When pyrite-type magnesium peroxide is calculated with r2SCAN+rVV10, the atomic volume is 9.3 Å³ per atom.